DFT results

Crystal & Symmetry & Case & Theory & Result \\
\hline
Os$_{8}$Al$_{4}$Ge$_{3}$Si$_{6}$ & Cc & temperature: 1300, phases: crystal & r2SCAN & volume of the crystal at 1300 K, by ab initio dynamics 14.76 Å³ per atom \\
magnesium molybdate & P2$_{1}$/c & temperature: 300 & Boltzmann equation in PET-MAD, on a structure that the potential relaxed and DFT didn't & mean width of the phonons, as a share of their frequency, at 300 K by the Boltzmann equation in a learned potential 8.52 % \\
Rb$_{4}$HgGa$_{12}$Sb$_{6}$P$_{4}$ & I$\bar{4}$3m & - & HSE06 & computed least direct gap 1.24 eV \\
Tl$_{4}$Ge$_{8}$S$_{3}$ & P$\bar{3}$m1 & - & r2SCAN+rVV10 & formation energy -0.06 eV per atom \\